Calculated properties

- Al3PSb2 in P3m1, +1.6% uniaxial strain along [0001], other dimensions held: LC-ωPBE calculated band gap 5.41 eV